DFT results

When oxygen chemisorbed on a one-atom-thick ruthenium overlayer on the (111) face of platinum is calculated with the mean of r2SCAN and BEEF-vdW, the O adsorption energy at 1/4 ML coverage is -3.12 eV, the ΔE_ads(O, 1/4 → 1/2 ML) is -2.63 eV, the oxygen adsorption energy for the coverage step from 1/2 to 1 ML is -2.31 eV, the ΔΦ at 1/4 ML is -0.029 eV, the ν⊥(O) at 1/4 ML is 397 cm^-1 and the energy to exchange the top two layers with adsorbed oxygen is 0.41 eV atom⁻¹. When O on Ru–Rh–Ru(0001) under +2% strain is calculated with PET-MAD (a learned potential), the O adsorption energy at 1/4 ML coverage is -4.09 eV, the ΔE_ads(O, 1/4 → 1/2 ML) is -3.55 eV, the oxygen adsorption energy for the coverage step from 1/2 to 1 ML is -2.76 eV and the ν⊥(O) at 1/4 ML is 508 cm^-1. When oxygen on a monolayer of Co on Cu(111) is calculated with r2SCAN (VASP), the O adsorption energy at 1/4 ML coverage is -3.15 eV, the ΔE_ads(O, 1/4 → 1/2 ML) is -2.06 eV, the ΔΦ at 1/4 ML is 0.11 eV and the ν⊥(O) at 1/4 ML is 486 cm^-1. We ran RPA (VASP) on oxygen on a monolayer of Fe on Ni(111) at +3% strain and found that its O adsorption energy at 1/4 ML coverage is -3.14 eV. We ran BEEF-vdW (Quantum ESPRESSO) on oxygen chemisorbed on a one-atom-thick platinum overlayer on the (111) face of gold and found that its O adsorption energy at 1/4 ML coverage is -1.52 eV, its ΔE_ads(O, 1/4 → 1/2 ML) is -0.871 eV, its oxygen adsorption energy for the coverage step from 1/2 to 1 ML is 0.417 eV, its ΔΦ at 1/4 ML is -0.01 eV and its ν⊥(O) at 1/4 ML is 384 cm^-1. We ran HSE06 (our DFT code) on O* on Y(0001) and found that its O adsorption energy at 1/4 ML coverage is -6.58 eV, its ΔE_ads(O, 1/4 → 1/2 ML) is -6.51 eV, its oxygen adsorption energy for the coverage step from 1/2 to 1 ML is -6.41 eV and its ΔΦ at 1/4 ML is 0.01 eV. When oxygen chemisorbed on a one-atom-thick nickel overlayer on the (0001) face of cobalt is calculated with PET-MAD (a learned potential), the O adsorption energy at 1/4 ML coverage is -3.44 eV, the ΔE_ads(O, 1/4 → 1/2 ML) is -2.42 eV, the oxygen adsorption energy for the coverage step from 1/2 to 1 ML is -0.591 eV and the ν⊥(O) at 1/4 ML is 552 cm^-1. When oxygen on Ir(111) at -4.9% strain is calculated with PET-MAD (a learned potential), the O adsorption energy at 1/4 ML coverage is -2.60 eV, the ΔE_ads(O, 1/4 → 1/2 ML) is -2.12 eV, the oxygen adsorption energy for the coverage step from 1/2 to 1 ML is -0.368 eV and the ν⊥(O) at 1/4 ML is 569 cm^-1. We ran HSE06 (our DFT code, free layers: 2, layers: 4, vacuum ang: 18) on O* on Re(0001) and found that its O adsorption energy at 1/4 ML coverage is -3.72 eV and its ΔE_ads(O, 1/4 → 1/2 ML) is -3.61 eV. When O on a monolayer Mo skin over a Tc interlayer on Mo(110) is calculated with PET-MAD (a learned potential), the O adsorption energy at 1/4 ML coverage is -5.29 eV, the ΔE_ads(O, 1/4 → 1/2 ML) is -5.00 eV, the oxygen adsorption energy for the coverage step from 1/2 to 1 ML is -4.45 eV and the ν⊥(O) at 1/4 ML is 490 cm^-1. We ran PET-MAD (a learned potential) on O on a monolayer Al skin over an Os interlayer on Al(111) and found that its O adsorption energy at 1/4 ML coverage is -5.56 eV, its ΔE_ads(O, 1/4 → 1/2 ML) is -5.62 eV, its oxygen adsorption energy for the coverage step from 1/2 to 1 ML is -6.36 eV and its ν⊥(O) at 1/4 ML is 395 cm^-1. When oxygen on Mo(110) is calculated with r2SCAN (VASP, free layers: 2, k points: 12, layers: 4), the O adsorption energy at 1/4 ML coverage is -4.44 eV, the ΔE_ads(O, 1/4 → 1/2 ML) is -4.14 eV, the ΔΦ at 1/4 ML is -0.02 eV and the ν⊥(O) at 1/4 ML is 488 cm^-1.